Calculated properties

| formula | symmetry | system | functional | result |
|---|---|---|---|---|
| tetragonal Pb3Sn2HgS6 | P4mm | pressurized to 0.5 GPa | r²SCAN+rVV10 | DOS near EF (about ±0.4 eV) 0.166 states/eV per atom |
| orthorhombic ordered Ge0.75Si0.25O2 | Immm | uniaxial strain ∥ [100]: -1.2% | DFT (PBE) | distance from Si to its farthest first-shell neighbor 1.894 Å; average Poisson strain 0.451 % |